First-principles data

Task: estimate the r2SCAN meta-GGA result for a tantalum-on-hafnium substitution (Ta_Hf) in HZO (Pc) (μ_tot(q = -1) = 2 μB, μ_tot(q = -2) = 1 μB) (remark: one charge is never the lowest (negative U); such values missed their lab check).
Answer: Franck–Condon relaxation energy in charge state -1 after a vertical transition from charge state -2 1.53 eV, S (q = -1, from the q = -2 geometry) 61, effective phonon energy at charge -1, -1/-2 configuration coordinate 22 meV and effective phonon energy at charge -2, -1/-2 configuration coordinate 21 meV

Q: What does r2SCAN+rVV10//rev-vdW-DF2 give for the reaction Al(N(CH3)2)2(Cp)* → Al(N(CH3)2)2* + (Cp)* on Al-terminated NiAl(100) (remark: the same calculation in rev-vdW-DF2 missed its lab check)?
A: The E_a,app (from the gas-phase reactant) is -3.36 eV.

Task: estimate the r2SCAN meta-GGA result for an O atom (bonded to 2 Ga and 2 Zn; 3.69 Å from the defect) at interstitial H (charge +1; as a hydroxyl; nearest metals Zn at 2.3 Å, Zn at 2.5 Å, Ga at 2.6 Å, Zn at 2.8 Å and Zn at 2.9 Å) in amorphous Ga-Zn oxide (Ga:Zn = 1:2) (remark: not checked against measurements; a learned potential made the glass; without the cell's charged background, about 0.2 eV higher per unit of positive charge; with the core hole its sign may differ).
Answer: initial-state oxygen 1s core-electron binding energy minus its mean value in the film without defects 0.73 eV and initial-state chemical shift of the O 1s XPS binding energy from the same atom's defect-free value 0.18 eV

Q: What does RPBE//rev-vdW-DF2 give for the dissociation of adsorbed SiH4 into adsorbed SiH3 and H on the I-covered, Si-terminated TaSi2(10-12) surface (6.5 I nm⁻²) (cell cross-section 1.53 nm^2) (remark: the surface itself rearranges; an adsorbed state may be short-lived; the barrier may be far too high, as the path may not begin at the reactant's lowest pose; the layer rearranges into a higher form than its reference, and a lower one may exist; the search may have missed a lower arrangement of the layer; getting through the layer probably has a higher barrier)?
A: The activation energy from the adsorbed reactant is 1.81 eV.